Computed values

Compound & System & Theory & Remark & Binding energy Eb of the oxygen 1s level with respect to the vacuum level of the surface without adsorbates (calibrated to one measured line) [eV] & XPS chemical shift of O 1s from the substrate component [eV] & O 1s core-level shift excluding final-state screening, relative to the same line of the substrate [eV] & Final-state component of the O 1s CLS (referenced to the substrate line) [eV] \\
\hline
amorphous HfO2 with 6.7 OH groups/nm² & surface O atom (bonded to 3 Hf; 3.9 Å below the adsorbate-free surface's top heavy atom) beside reacted WCl6 (split into Cl5W (on Hf and O) and Cl (on Hf)), coverage = 0.84/nm2 & r²SCAN ΔSCF on r²SCAN+rVV10 geometries & its lab check passed, but had no case like this; one small patch, and a learned potential made the glass; other products may be lower & 534.13 & -0.21 & -0.26 & 0.05 \\